Simulation summary

When a neutral Ni vacancy (next to 2 Fe, 8 Ni and 2 Pt) in MnFePt2Ni12 [P4/mmm] (32-atom cell) is calculated with SOGGA11, the average DOS within approximately ±0.4 eV of the Fermi level is 1.454 states/eV per atom, the net μ_spin per cell is 25.82 μ_B and the maximum atom-resolved spin moment is 3.024 μ_B.